DFT results

Q: What does r²SCAN give for Al1 N8 Si2 Ti4 (R3m)?
A: The resistivity scaling figure of merit ρ0 × λ is 19.3 10⁻¹⁶ Ω m², the ρ0λ along the optimal transport axis is 12.8 10⁻¹⁶ Ω m² and the spin polarization of the current (negative for minority spin) is 0.00 %.